## RuRh (space group P4/mmm)
PET-OMAD-S (machine-learned potential) results
shear modulus (VRH average): 200.8 GPa
polycrystalline Young's modulus (Hill): 492.2 GPa
maximum zone-centre phonon frequency ω_max of the modelled cell: 203.7 1/cm
ΔE_mix vs. Fm-3m Rh and Fm-3m Ru: 17.22 meV atom⁻¹
ν_VRH: 0.226
longitudinal wave velocity of the polycrystalline aggregate: 6.697 km s⁻¹

## InGa2BAs3P (space group No. 8)
DFT (PBEsol) results
longitudinal wave velocity of the polycrystalline aggregate: 5.083 km s⁻¹
polycrystalline shear wave velocity: 2.911 km s⁻¹
elastic-constant Debye temperature TD: 350.1 K

## MnTiF6 (space group No. 225), -2% uniaxial deformation along [111]
HSE06 hybrid DFT results
computed bandgap: 3.95 eV

## MnFe2CuN (space group P4/mmm)
MACE-MPA-0 (machine-learned potential) results
volume: 10.9 Å3/atom

## CdZn3Se4 (space group No. 6)
r2SCAN meta-GGA results
average distance from the Cd site to its 4 nearest neighbors: 2.619 Å

## In4Sn (space group No. 12), biaxial ε∥ = +1.5%, (001) plane
PET-OMat-S (machine-learned potential) results
volume: 28.0 Å3/atom

## Al2NP (space group Pmc21)
DFT (PBEsol) results
volume: 14.7 Å3/atom

## Cu2MgSiSe2Te2 (space group No. 5)
r2SCAN meta-GGA results
electron effective mass: 0.16 m₀